Computed values

Calculations on AlSi$_{7}$O$_{5}$N$_{7}$ in P1 with r2SCAN meta-GGA yield a calculated bandgap energy of 5.17 eV.
Calculations on KVWO6 in P41 with r2SCAN meta-GGA yield a calculated bandgap energy of 2.91 eV.
With r2SCAN+rVV10, we obtain for Na2SrHgSb2 in P21/m a calculated bandgap energy of 0.00 eV.
With DD-r2SCANH with spin-orbit coupling, we obtain for sodium metaantimonite in C2/c a calculated bandgap energy of 3.23 eV.
With HSE06 hybrid DFT, we obtain for CH3NH3SnBr3 in Pm a calculated bandgap energy of 1.27 eV.
Measurements on CsInSe2 (phase not stated) find a band gap of 2.81 eV. With HSE06 hybrid DFT, we obtain for CsInSe2 in I-42d a calculated bandgap energy of 2.26 eV.
Calculations on MgHgCd$_{2}$Te$_{4}$ in C2 with HSE06 hybrid DFT yield a calculated bandgap energy of 1.81 eV.
Calculations on caesium tetrachlorozincate in Pnma with HSE06 hybrid DFT yield a calculated bandgap energy of 6.11 eV.
Calculations on dicesium sulfide in P$\bar{3}$m1 with r2SCAN+rVV10 yield a calculated bandgap energy of 2.25 eV.
Calculations on KNO in P2$_{1}$/m with HSE06 hybrid DFT yield a calculated bandgap energy of 4.98 eV.
With DFT (PBE), we obtain for BaCaOsH6 in F-43m a calculated bandgap energy of 2.29 eV.
With HSE06 hybrid DFT, we obtain for Rb$_{3}$(CO$_{3}$)F in R$\bar{3}$c a calculated bandgap energy of 5.39 eV.
Calculations on BaZnSbF in P4/nmm with HSE06 hybrid DFT yield a calculated bandgap energy of 0.18 eV.
With HSE06 hybrid DFT, we obtain for Mg$_{3}$Ga$_{2}$O$_{6}$ in C2/m a calculated bandgap energy of 5.40 eV.
Calculations on CaMgGe in Pnma with HSE06 hybrid DFT yield a calculated bandgap energy of 0.30 eV.
Experimentally, MgSiO3 (enstatite, Pbca) has a band gap of 8.8 eV (300 K, normal-incidence specular reflectance). Calculations on protoenstatite (magnesium metasilicate) with HSE06 hybrid DFT yield a calculated bandgap energy of 6.63 eV.